Within DFT (r2SCAN), Gd3Co2Ge7 [Cmmm] (remark: another defect is cheaper) is found to have a lowest formation energy of an AB + BA antisite defect pair of 1.67 eV.

Nb5Mo5Si6 [Cm] was studied in DFT (r2SCAN), where its lowest formation energy of an AB + BA antisite defect pair equals -0.46 eV.